{"compound": "Ga2ZnSe3S", "space_group": "P1", "method": "r²SCAN", "ωLO,max [cm⁻¹]": 361}
{"compound": "CdZnSi2As4", "space_group": "I-4", "method": "r²SCAN", "ωLO,max [cm⁻¹]": 402}